Calculated properties

[rev-vdW-DF2] reaction (CH3)2NNH2* → N(CH3)2* + NH2* on Ru(0001) precovered with 1.3 cod per nm², 1.59 nm² cell, cod: 1,5-cyclooctadiene: nitrogen–nitrogen distance in the transition structure (bond being broken) = 1.87 Å, imaginary frequency of the transition state (magnitude, rigid slab) = 386 cm⁻¹, net Bader charge of the adsorbate at the transition state = -0.15 e, zero-point vibrational energy correction to the forward reaction barrier = -0.10 eV
[rev-vdW-DF2] reaction N2* → 2 N* on Si-terminated NbSi2(10-12) precovered with 15.6 Si per nm², supercell area of 1.53 nm² (remark: the layer has a lower arrangement that the search missed; the barrier may be far too high, as the path may not begin at the reactant's lowest pose; the layer is metastable): nitrogen–nitrogen distance in the transition structure (bond being broken) = 2.00 Å, imaginary frequency of the transition state (magnitude, rigid slab) = 465 cm⁻¹, net Bader charge of the adsorbate at the transition state = -3.40 e, zero-point vibrational energy correction to the forward reaction barrier = 0.01 eV